methylated amorphous SiO2 (a model of SiOCH), with 2.8 Si-CH3 and 1.4 OH per nm², reaction O-H* + HBpin → O-B(pin)* + H2 (HBpin = pinacolborane), 1.45 nm² cell, gas at 10 Pa
functional: transition-state theory on rev-vdW-DF2//r2SCAN+rVV10
remark: this method missed its lab check on sticking probabilities; one patch of a glass that a learned potential made; the slab may have a lower form
log10 of the site-normalised net rate (s⁻¹) at 150 °C, parallel reactions not considered: -11.8
log10 of the site-normalised net rate (s⁻¹) at 250 °C, parallel reactions not considered: -9.7
log10 of the site-normalised net rate (s⁻¹) at 350 °C, parallel reactions not considered: -8.3
log10 of the site-normalised net rate (s⁻¹) at 450 °C, parallel reactions not considered: -7.2